Calculated properties

Formula & Symmetry & Functional & Result \\
\hline
Na$_{3}$BeO$_{3}$ & P2$_{1}$/c, #14 & r2SCAN meta-GGA & calculated band gap 1.01 eV \\
W2MoCr & P4/mmm & r2SCAN meta-GGA & plasma frequency 5.67 eV; Fermi-surface rms average of v$_{F}$ 6.15 ×10⁵ m/s; λ × ρ$_{0}$ 10.1 ×10⁻¹⁶ Ω m²; ħω_p,min 5.66 eV; ħω_p (max) 5.68 eV; resistivity–mean free path product along the best axis 10.0 ×10⁻¹⁶ Ω m² \\